First-principles data

| Crystal | System | Method | Work function [eV] |
|---|---|---|---|
| NiAl5 | (110) film, about 8 Å thick | DFT (LDA) | 4.63 |